{"compound": "MgAl", "space_group": "Pmma, #51", "method": "PBE", "remark": "doubtful: it includes the strain energy of another functional's geometry", "enthalpy of mixing ΔH_mix with respect to pure P63/mmc magnesium and P63/mmc aluminum [meV atom⁻¹]": -2.901}